Formula & Space group & System & Theory & Remark & Result \\
\hline
zincblende CdS & F-43m & Co at the Cd position & r²SCAN with HSE06 band edges & such peaks were too low in GaN; this method missed its lab check on levels & luminescence peak if a centre of charge +1 captures an electron radiatively 1.60 eV \\
ZrO2 & Pca21 & Bi at the Zr position & r²SCAN with HSE06 band edges & such peaks were too low in GaN; this method missed its lab check on levels & luminescence peak if a centre of charge +1 captures an electron radiatively 2.49 eV \\
hexagonal BN & - & Co at the B position & r²SCAN+rVV10 with HSE06 band edges & such peaks were too low in GaN; this method missed its lab check on levels & luminescence band maximum for radiative capture of a hole by the defect with charge -1 2.48 eV \\
alpha-TeO2 & - & Ga at the Te position & r²SCAN with HSE06 band edges & a lower state may be missing; the carriers may be the host's own; a charge may not be stable; such peaks were too low in GaN & luminescence band maximum for radiative capture of a hole by the defect with charge -3 2.49 eV \\
α-AlF3 & R-3c & Si on F's site & r²SCAN with HSE06 band edges & an unsure finite-size correction; such peaks were too low in GaN & luminescence peak if a centre of charge +2 captures an electron radiatively 3.62 eV \\
ferroelectric LiNbO3 & - & Mo at the Nb position & r²SCAN with HSE06 band edges & a charge may not be stable; such peaks were too low in GaN & luminescence band maximum for radiative capture of a hole by the defect with charge 0 2.73 eV \\
diamond (C) & - & Pt interstitial & r²SCAN with HSE06 band edges & a lower state may be missing; not converged with the cell's size; such peaks were too low in GaN & luminescence peak if a centre of charge +1 captures an electron radiatively 3.12 eV \\
CuAu-ordered GaAlAs2 & P-4m2 & Sb at the Al position, ordered phase of the alloy & r²SCAN with HSE06 band edges & such peaks were too low in GaN & luminescence peak if a centre of charge +2 captures an electron radiatively 0.82 eV \\